DFT results

Pt2Sr (space group Fd-3m)
functional: DFT-LDA
density of states within about 0.2 eV of the Fermi energy: 0.695 states/eV per atom

ZrVSi2 (space group Immm), on the lattice of TiVSi2
functional: DFT (PBEsol)
density of states within about 0.2 eV of the Fermi energy: 0.611 states/eV per atom
mean Fermi speed: 4.693 10⁵ m/s

NiPt2ZrSi4 (space group Pm), uniaxial strain ∥ [001]: +2.4%, transverse dimensions constant
functional: r2SCAN meta-GGA
density of states within about 0.2 eV of the Fermi energy: 0.503 states/eV per atom

TiReTe4 (space group P-6m2), at 1.5 GPa
functional: r²SCAN+rVV10
density of states within about 0.2 eV of the Fermi energy: 0.664 states/eV per atom

rammelsbergite (nickel diarsenide), (001) plane strained biaxially by +2.4%
functional: SCAN
density of states within about 0.2 eV of the Fermi energy: 0.393 states/eV per atom

PdFeSc (space group Imma), lattice fixed to that of ScRuPd
functional: DFT (PBE)
density of states within about 0.2 eV of the Fermi energy: 0.925 states/eV per atom
spin polarization near the Fermi level: -47.00 %
largest local magnetic moment (spin contribution): 2.516 Bohr magnetons

Ni2CoFe3 (space group Pmmm), P = 5 GPa
functional: DFT (PBE)
density of states within about 0.2 eV of the Fermi energy: 0.880 states/eV per atom
spin polarization near the Fermi level: -50.92 %
largest local magnetic moment (spin contribution): 2.614 Bohr magnetons

NbLaO3 (space group Pm-3m)
functional: vdW-DF-cx
density of states within about 0.2 eV of the Fermi energy: 0.498 states/eV per atom
G_VRH: 34.20 GPa
E_VRH: 97.06 GPa
elastic stiffness coefficient c11: 367.9 GPa
elastic stiffness coefficient c12: 115.0 GPa
elastic stiffness coefficient c44: 8.11 GPa

ordered Zr1.5Ti1.5C2 (space group P3m1)
functional: optB88-vdW
remark: doubtful
density of states within about 0.2 eV of the Fermi energy: 0.257 states/eV per atom

SnTaS4 (space group P-6m2)
functional: PBE+D3(BJ)
density of states within about 0.2 eV of the Fermi energy: 0.466 states/eV per atom

CoSe (space group P63/mmc), +1% uniaxial strain along [0001]
functional: DFT-LDA
density of states within about 0.2 eV of the Fermi energy: 0.943 states/eV per atom

MoTaTi (space group Imma), shear strain of +1.8% between the [100] and [001] directions
functional: DFT (PBEsol)
density of states within about 0.2 eV of the Fermi energy: 0.847 states/eV per atom
strain energy: 0.806 meV per atom
τ: 0.878 GPa